monoclinic ZrO2, La_{Zr}, charge +2, spin 3/2, about C1 symmetry, nucleus: O with 3 Zr at 2.09 to 2.27 Å and 1 O at 2.31 Å, 8.04 Å from the atom with the most spin; HSE06 hybrid DFT (remark: a lower, rearranged state exists); isotropic part of the ¹⁷O hyperfine tensor: -18.3 MHz; anisotropic part b of the ¹⁷O hyperfine interaction (A∥ = a_iso + 2b): -22.4 MHz; ¹⁷O quadrupolar coupling constant CQ: -7.01 MHz; η_EFG: 0.22; net unpaired spin inside the atomic Voronoi polyhedron: 0.424 electrons; site-projected net spin of s character (PAW sphere): 0.010 electrons
NH2/NH-terminated β-Si3N4(0001) (6.0 and 6.0 nm⁻², respectively), reaction N-Ta(NtBu)(NEt2)2* + N2H4 → N-Ta(NtBu)(NEt2)(NHNH2)* + HNEt2 (co-reactant's ligand exchange; following N-H* + Ta(NtBu)(NEt2)3 → N-Ta(NtBu)(NEt2)2* + HNEt2; the grafted Ta is bonded to one NH of the surface), calculated in a cell of 1.50 square nanometers; r²SCAN+rVV10; TS bond length of the new H-N bond: 1.34 Å; TS bond length of the new Ta-N bond: 2.25 Å; saddle-point distance R(N···H) of the bond broken in the reaction: 1.24 Å; saddle-point distance R(Ta···N) of the bond broken in the reaction: 2.27 Å; lower bound for the imaginary frequency ν‡ at the saddle point: 1106 1/cm
amorphous In-Ga oxide (In:Ga = 1:2), Ga atom (bonded to 4 O at 1.79 to 1.92 Å), defect-free, quenched sample 5; LAK on r²SCAN geometries (remark: such values missed their lab check; a learned potential made the glass); nuclear quadrupole coupling constant C_Q of ⁷¹Ga: 21.3 MHz
surface-hydroxylated α-Al2O3(0001) with bridge-bonded OH at an areal density of 15.3 nm⁻², band of the O-H stretch of hydrogen-bonded OH bonded to two Al and Hf (the lower in wavenumber of 2 such; one mode per cell) at the reacting site after the step O-H* + Hf(OMe)4 → O-Hf(OMe)3* + MeOH, cell covering 1.4 square nanometres; r²SCAN+rVV10 (remark: the product may have lower forms); mean length of the bonds involved in the stretch: 0.973 Å; longitudinal Cartesian force constant between the bonded atoms: 43.9 eV/Å²; d(H···O): 2.00 Å
bond scission of adsorbed PtHF5 that gives PtF5* and H* on platinum (111); RPBE//rev-vdW-DF2 (remark: the path may rise further; only an estimate, as no saddle converged; further bonds break past the saddle); activation energy from the adsorbed reactant: 1.28 eV
HfO2/SiO2 on Si(110), O atom (bonded to 4 Hf at 2.03 to 2.77 Å; 2.6 Å from the defect's centre; 1.1 Å into the amorphous HfO2 from the SiO2/HfO2 interface nearest the channel's upper face) at an O vacancy (charge 0; 1.5 Å into the amorphous HfO2 from the SiO2/HfO2 interface nearest the channel's upper face) in a stack; r²SCAN ΔSCF on HSE06 geometries (remark: atoms' shifts narrowly missed their lab check; one small model of the interface); EB(O 1s, with defect) − EB(O 1s, same atom without defect): 0.09 eV
the reaction Mo(C6H6)2* → Mo(C6H6)* + C6H6* on Mo(321) precovered with 6.6 CO per nm², 1.67 nm² cell; optB88-vdW//rev-vdW-DF2 (remark: the same calculation in rev-vdW-DF2 missed its lab check on clean surfaces' barriers; a bond is so stretched that an adsorbate may be little more than its pieces; the saddle has no imaginary mode on a rigid slab; a lower path may have been missed); activation energy from the adsorbed reactant: 0.64 eV
a-InGaZnO4 cooled at a rate of 3 × 10¹² K/s, O atom (bonded to 2 In and 2 Zn; 3.35 Å from the defect) at interstitial H (charge +1; as a hydroxyl; nearest metals Ga at 2.5 Å, In at 2.7 Å, Ga at 2.9 Å, In at 3.1 Å and Zn at 3.1 Å); r2SCAN meta-GGA (remark: not checked against measurements; a learned potential made the glass; without the cell's charged background, about 0.2 eV higher per unit of positive charge; with the core hole its sign may differ); initial-state O 1s core-level binding energy shift relative to the O average in the defect-free film: 0.15 eV; initial-state O 1s core-level binding energy shift relative to the same atom in the defect-free structure: 0.02 eV